Compound	System	Theory	¹³C hyperfine A-tensor eigenvalue closest to zero [MHz]	Intermediate-magnitude principal value of the ¹³C hyperfine tensor [MHz]	Principal ¹³C hyperfine coupling constant of largest magnitude [MHz]	Core spin-polarisation contribution to the ¹³C Fermi contact term [MHz]
4H-carborundum	magnesium-chlorine pair (Mg_Si–Cl_C), 4H polytype, charge 0, spin 1/2, on the hexagonal site of C and the quasi-cubic site of Si, about C1 symmetry, nucleus: C with 4 Si at 1.85 to 1.90 Å, 4.36 Å from the atom with the most spin	hybrid DFT (HSE06)	26.2	26.4	29.5	-0.28